Calculated properties

BaSi₂O₂N₂ in Pbcn, orthorhombic, O vacancy; HSE06 (remark: further charges may be stable); transition level above valence band (+2/+1): 2.14 eV; transition level below conduction band (+2/+1): 2.30 eV; transition level above valence band (+1/0): 2.38 eV; transition level below conduction band (+1/0): 2.06 eV
Cu₂ZnSiTe₂S₂ in C2, monoclinic, Cu vacancy; r2SCAN with HSE06 band edges; transition level above valence band (0/-1): 0.08 eV; transition level below conduction band (0/-1): 1.70 eV
aktashite (Cu₆Hg₃As₄S₁₂), Cu antisite on the Hg site; r2SCAN with HSE06 band edges; transition level above valence band (0/-1): 0.04 eV; transition level below conduction band (0/-1): 1.21 eV
barium tungsten oxide Ba₃W₂O₉ in R3̄c, rhombohedral, Ba self-interstitial; HSE06 (remark: further charges may be stable); transition level above valence band (+2/0): 3.88 eV; transition level below conduction band (+2/0): 1.13 eV
MgSiAsP in I2₁2₁2₁, orthorhombic, H in an interstitial position; r2SCAN with HSE06 band edges; transition level above valence band (+1/-1): 1.33 eV; transition level below conduction band (+1/-1): 0.56 eV
potassium cadmium oxide K₂CdO₂ in Pbcn, orthorhombic, K vacancy; HSE06 (remark: further charges may be stable); transition level above valence band (0/-1): 0.61 eV; transition level below conduction band (0/-1): 2.12 eV
4H-SiC, Li at the C position, crystallographic site 2a located at 0, 0, 0.19; r2SCAN with HSE06 band edges (remark: further charges may be stable); transition level above valence band (0/-1): 2.27 eV; transition level below conduction band (0/-1): 0.87 eV
Li₄Ca₂MgSi₂N₆ in C2/m, monoclinic, Al at the Si position; HSE06 (remark: further charges may be stable); transition level above valence band (0/-1): 0.63 eV; transition level below conduction band (0/-1): 3.96 eV
ordered Mg₀.₂₅Zn₀.₇₅Se in I4̄2m, tetragonal, Zn vacancy, 4d site at (0, 0.5, 0.25); HSE06 (remark: further charges may be stable); transition level above valence band (+2/0): 0.49 eV; transition level below conduction band (+2/0): 2.19 eV; transition level above valence band (0/-1): 0.94 eV; transition level below conduction band (0/-1): 1.74 eV; transition level above valence band (-1/-2): 0.98 eV; transition level below conduction band (-1/-2): 1.70 eV
low quartz (SiO₂), As at the O position; HSE06 (remark: further charges may be stable); transition level above valence band (0/-1): 5.13 eV; transition level below conduction band (0/-1): 2.68 eV
gallium tin oxide Ga₄SnO₇ in Pmn2₁, orthorhombic, Ga antisite on the Sn site; r2SCAN with HSE06 band edges; transition level above valence band (+1/0): 2.12 eV; transition level below conduction band (+1/0): 1.78 eV; transition level above valence band (0/-1): 2.51 eV; transition level below conduction band (0/-1): 1.39 eV
SiSe₂ in P2₁/c, monoclinic, Si antisite on the Se site, crystallographic site 4e, x/a = 0.16, y/b = 0.03, z/c = 0.2; DD-RSH-CAM; transition level above valence band (+2/+1): 0.33 eV; transition level below conduction band (+2/+1): 3.44 eV; transition level above valence band (+1/0): 0.92 eV; transition level below conduction band (+1/0): 2.85 eV; transition level above valence band (0/-1): 2.71 eV; transition level below conduction band (0/-1): 1.05 eV
Sc₂Se₂S in C2/m, monoclinic, Fe at the Sc position, 4g site at (0, 0.34, 0); r2SCAN with HSE06 band edges; transition level above valence band (+1/0): 0.01 eV; transition level below conduction band (+1/0): 1.51 eV; transition level above valence band (0/-1): 0.89 eV; transition level below conduction band (0/-1): 0.64 eV
K3ErSi3O8(OH)2 in Pnma, O vacancy, site 8d at 0.13 0.02 0.91; r2SCAN with HSE06 band edges (remark: further charges may be stable; 4f levels left out); transition level above valence band (+2/0): 2.93 eV; transition level below conduction band (+2/0): 3.60 eV
Ge, F in an interstitial position; r2SCAN; transition level above valence band (+1/-1): -0.09 eV
CsK2Sb in Fm-3m, Sr on K's site; r2SCAN+rVV10 with HSE06 band edges (remark: further charges may be stable); transition level above valence band (+1/0): 1.76 eV; transition level below conduction band (+1/0): 0.01 eV
Cu2GaBS4 in I-4, Si on Ga's site; r2SCAN with HSE06 band edges; transition level above valence band (+1/-1): 2.13 eV; transition level below conduction band (+1/-1): 0.95 eV; transition level above valence band (-1/-3): 2.89 eV; transition level below conduction band (-1/-3): 0.19 eV
wurtzite GaN in P63mc, Ca on Ga's site next to a vacancy of Ga; r2SCAN (remark: Ca_Ga–v_Ga(+1) can rearrange into a lower defect; the host may rearrange around Ca_Ga–v_Ga(+1); the host may rearrange around Ca_Ga–v_Ga(0); Ca_Ga–v_Ga can rearrange into a lower defect); transition level above valence band (+1/0): 0.45 eV
beta-AgVO₃ in Cm, monoclinic, vanadium vacancy, crystallographic site 2a located at 0.87, 0, 0.3; r2SCAN with HSE06 band edges (remark: further charges may be stable); transition level above valence band (-1/-2): 2.12 eV; transition level below conduction band (-1/-2): 0.73 eV; transition level above valence band (-2/-4): 2.36 eV; transition level below conduction band (-2/-4): 0.49 eV; transition level above valence band (-4/-5): 2.67 eV; transition level below conduction band (-4/-5): 0.19 eV
BiPS₄ in Ibca, orthorhombic, N at the S position, at (0.07, 0.0, 0.66), Wyckoff 16f; HSE06; transition level above valence band (+3/-1): 0.84 eV; transition level below conduction band (+3/-1): 1.44 eV
InO in I4/mmm, F on O's site; DD-RSH-CAM; transition level above valence band (+1/0): 2.32 eV; transition level below conduction band (+1/0): 0.02 eV
ordered Mg₀.₅Zn₀.₅O in R3̄m, rhombohedral, H in an interstitial position; r2SCAN with HSE06 band edges (remark: further charges may be stable); transition level above valence band (+1/-1): 4.25 eV; transition level below conduction band (+1/-1): 0.21 eV
lithium magnesium ruthenium hydride LiMg₂RuH₇ in P6₃/mmc, hexagonal, H vacancy, on the 2c lattice site with fractional coordinates 1/3, 2/3, 0.25; HSE06 (remark: further charges may be stable); transition level above valence band (+1/0): 3.38 eV; transition level below conduction band (+1/0): 1.16 eV; transition level above valence band (0/-1): 3.58 eV; transition level below conduction band (0/-1): 0.97 eV
hafnium oxide HfO₂ in Pca2₁, orthorhombic, Ar in an interstitial position; r2SCAN with HSE06 band edges; transition level above valence band (+4/+3): 0.12 eV; transition level below conduction band (+4/+3): 5.96 eV; transition level above valence band (+3/+2): 0.90 eV; transition level below conduction band (+3/+2): 5.19 eV; transition level above valence band (+2/0): 1.36 eV; transition level below conduction band (+2/0): 4.73 eV
HgP2 in Pna21, Ge on P's site, site 4a at 0.12 0.44 0.35; r2SCAN with HSE06 band edges; transition level above valence band (0/-1): 0.20 eV; transition level below conduction band (0/-1): 1.72 eV
calcium magnesium boride CaMgB₁₄ in Imma, orthorhombic, Mg vacancy; r2SCAN with HSE06 band edges; transition level above valence band (-1/-2): 1.33 eV; transition level below conduction band (-1/-2): 0.44 eV
CuAlS2 in P-4m2, interstitial H; HSE06; transition level above valence band (+1/-1): 1.10 eV; transition level below conduction band (+1/-1): 1.66 eV
h-BN, N vacancy paired with a B vacancy; PBE0; transition level above valence band (0/-1): 2.43 eV
IrSiS in P2₁/c, monoclinic, S vacancy; DD-RSH-CAM; transition level above valence band (+2/+1): 0.43 eV; transition level below conduction band (+2/+1): 1.19 eV; transition level above valence band (+1/0): 0.56 eV; transition level below conduction band (+1/0): 1.06 eV; transition level above valence band (0/-1): 1.21 eV; transition level below conduction band (0/-1): 0.41 eV
tetragonal GeO₂, N at the O position paired with F at the O position; r2SCAN (remark: F_O–N_O(+6) may not be converged; F_O–N_O(+4) may not be converged; the host may rearrange around F_O–N_O(+6)); transition level above valence band (+6/+4): -0.91 eV
Cs2NaErCl6 in Fm-3m, interstitial Er; HSE06 (remark: 4f levels left out); transition level above valence band (0/-1): 6.30 eV; transition level below conduction band (0/-1): 0.42 eV
zinc beryllium selenide Zn₃BeSe₄ in I4̄2m, tetragonal, Se self-interstitial; r2SCAN with HSE06 band edges; transition level above valence band (+2/+1): 0.14 eV; transition level below conduction band (+2/+1): 2.84 eV; transition level above valence band (+1/0): 0.46 eV; transition level below conduction band (+1/0): 2.52 eV; transition level above valence band (0/-2): 2.94 eV; transition level below conduction band (0/-2): 0.04 eV